DFT results

Task: estimate the PBEsol result for the band of the Si-H stretch of SiH3 bonded to Si (the lower in wavenumber of 2 such; one mode per cell) at the reacting site after the step Si2H6(g) → Si2H5* + H* (at the two atoms of one dimer (bare Si and bare C)) on pristine Si(001)(2×1) (cell covering 2.4 square nanometres) (remark: the product may have lower forms).
Answer: mean length of the stretching bonds 1.547 Å

Task: estimate the r2SCAN+rVV10 result for the band of the O-H stretch of weakly hydrogen-bonded OH bonded to Si (one mode per cell) on TMS-functionalized SiO2(101) (α-cristobalite, 2.4 OTMS and 2.4 OH per nm²) (cell covering 1.6 square nanometres) (remark: one of several forms of this termination).
Answer: mean length of the stretching bonds 0.963 Å, Cartesian force constant between the bond's two atoms (along the bond) 49.3 eV/Å² and hydrogen-bond length from H to C 2.49 Å